First-principles data

formula & space group & case & functional & remark & result \\
\hline
rhombohedral Hf5Al2C3 & R-3m & neutral carbon vacancy defect (site 2 of 2), 30-atom host supercell, chemical potentials taken from the elemental phases & DFT (PBE) & doubtful & ΔEf 3.3 eV \\
InGa3TeSe3 & P3m1 & - & PET-OMat-S+D3(BJ) (machine-learned potential) & - & polycrystalline shear modulus in the Voigt-Reuss-Hill approximation 15.04 GPa; Young's modulus (Voigt–Reuss–Hill average) 38.36 GPa; C11 68.53 GPa; C12 20.65 GPa; C13 12.12 GPa; C33 40.38 GPa \\
Y2Sc2InN5 & C2/m & (100) surface, 9.6 Å film & PET-OMat-S (machine-learned potential) & - & surface energy per unit area 2.4 J/m^2 \\
InGaAlP3 & Cm & (010) surface, 6.0 Å film & PBE0@PBE & - & EA 4.3 eV \\